Simulation summary

cubic TiRhCoCu (F-43m, No. 216)
functional: PBEsol+SOC
density of states within about 0.2 eV of the Fermi level: 1.108 states/eV per atom
largest spin moment on one atom: 0.566 μB
largest orbital moment on one atom, in size: 0.048 μB

monoclinic W<sub>2</sub>VS<sub>3</sub>Se<sub>3</sub> (Cm, No. 8), (100) in-plane biaxial strain of -1.5%
functional: r²SCAN+D3(BJ)
lattice constant a: 15.59 Å
lattice constant b: 3.194 Å
lattice constant c: 7.238 Å
density: 7.460 g/cm³
mean distance to the nearest neighbour: 2.410 Å
shortest distance from W to its first shell of neighbours: 2.381 Å